First-principles data

* Sb2SSeTe (R3m), +0.75% biaxial strain in the (0001) plane: rVV10 energy relative to the unstrained cell 0.798 meV/atom, mean in-plane stress, positive in tension 0.591 GPa
* NaCl-type scandium monobismuthide: r2SCAN meta-GGA bulk modulus 64 GPa
* ZnMgO₂ (No. 156), -4.5% biaxial strain in the (0001) plane, other dimensions held: HSE06@PBE theoretical band gap 3.9 eV; vs observed: Mg0.5Zn0.5O (alloy): band gap = 4.5 eV (film)
* Au₂I₃ (No. 167): DFT (PBEsol) volume 30 Å³ per atom